We ran HSE on F on O's site in amorphous InGaZnO4 of low density (5.24 g/cm³) (mean over 3 sites with 1 Ga + 1 Zn around the defect's anion) (remark: a learned potential made the glass; not checked against measurements; a lower hop is often missed; one hop doesn't show how mobile it is) and found that its lowest E_m for one F hop, q = +1 is 0.79 eV. We ran DD-PBE0 on interstitial H2 in a-InGaZnO with In:Ga:Zn = 5:1:3 (mean over sites beside voids) (remark: a learned potential made the glass; not checked against measurements) and found that its smallest site-to-site hopping barrier of H2 (one hop, charge 0) is 1.07 eV.